Computed values

MgGeN$_{2}$ (magnesium germanium nitride) (R$\bar{3}$m), (0001) biaxial strain, ε = -1.5% by PW91 → volume 9.5 Å^3/atom
Ag1 P1 S4 Zn1 (I$\bar{4}$) by PET-OMat-S+D3(BJ) (machine-learned potential) → bulk elastic modulus 39 GPa
rocksalt yttrium monoselenide (Fm$\bar{3}$m) by DFT (PBEsol) → density of states N(E) averaged over approximately E$_{F}$ ± 0.2 eV 0.495 states/eV per atom, mean Fermi velocity ⟨v$_{F}$⟩ 8.500 10⁵ m/s, polycrystalline shear modulus in the Voigt-Reuss-Hill approximation 34.50 GPa, Hill-averaged Young's modulus 91.47 GPa, elastic stiffness c11 218.0 GPa, elastic stiffness c12 22.14 GPa
cubic rubidium selenide, (001) biaxial strain, ε = -1.2% by DFT (PBEsol) → bulk elastic modulus 17 GPa